DFT results

At the r2SCAN+rVV10 level, Tb6IrI10 (P-1) shows an elastic stiffness C24 of -0.6 GPa, an elastic stiffness C25 of -1.8 GPa, an elastic stiffness C26 of -5.8 GPa, an elastic stiffness C34 of -5.8 GPa, an elastic stiffness C35 of -3.8 GPa and an elastic stiffness C36 of 0.7 GPa.